{"compound": "amorphous InGaZnO4 of low density (4.75 g/cm³)", "system": "O atom (bonded to 1 In, 2 Ga and 1 Zn; 2.88 Å from the defect) at an O vacancy holding one H (charge +1; as H on metal; the missing O was bonded to 2 Ga and 1 Zn; nearest metals Zn at 2.0 Å, Ga at 2.5 Å, Ga at 3.3 Å, In at 3.6 Å and In at 3.7 Å)", "method": "LAK on r2SCAN geometries", "remark": "such values missed their lab check; a learned potential made the glass; includes a lasting rearrangement of the glass", "C_Q (e²qQ/h) of ¹⁷O [MHz]": 1.09}